r²SCAN+rVV10 run on HfF4(100), reaction HfI3* + F* → Hf vacancy + HfFI3(g) at a top Hf atom (originally bonded to 6 F), 1.52 nm² cell (remark: not checked against measurements) finished: E_des of the etch product = 2.77 eV
LAK on r²SCAN geometries run on a-In–Ga–Zn–O with cation ratio In:Ga:Zn = 2:1:1, In atom (bonded to 6 O; 3.68 Å from the defect) at interstitial H (charge +1; as a hydroxyl; nearest metals Zn at 2.5 Å, In at 2.5 Å, In at 2.6 Å, Ga at 2.7 Å and In at 3.1 Å) (remark: such values missed their lab check, which had only other elements; a learned potential made the glass) finished: ¹¹⁵In NMR quadrupolar coupling parameter C_Q = 294 MHz
PBE0-D3(BJ) run on the gas-phase reaction HfCp2Me2 + H2O → HfCpMe2(OH) + CpH (remark: not checked against measurements; the barrier from the reactants' complex may be much higher) finished: enthalpy of activation at 298 K (one step, relative to separated reactants) = 81.6 kJ/mol, ΔS_act at 298 K, 1 bar (one step, reactants at infinite separation) = -142 J/(mol K)
DFT (PBEsol) run on rock salt GaN with Y on 16.7% of the cation sites, stress-free, one quasi-random Ga40Y8N48 cell (remark: the same calculation in r2SCAN+rVV10 missed its lab check) finished: energy relative to the wurtzite phase = 585.2 meV per formula unit